Formula  Space group  Functional  Mean imaginary part of the interband dielectric function from 800 to 2500 nm
tetragonal La2Ni3AuAs4  P-4m2, no. 115  r2SCAN  29